Al₃Ru₂Ni (P4/mmm) by DFT (r2SCAN) -> imaginary dielectric function ε2 (interband only) at 0.5 eV 57, imaginary dielectric function ε2 (interband only) at 0.75 eV 50, imaginary dielectric function ε2 (interband only) at 1 eV 19, imaginary dielectric function ε2 (interband only) at 1.25 eV 12, imaginary dielectric function ε2 (interband only) at 1.5 eV 10, imaginary dielectric function ε2 (interband only) at 2 eV 9.7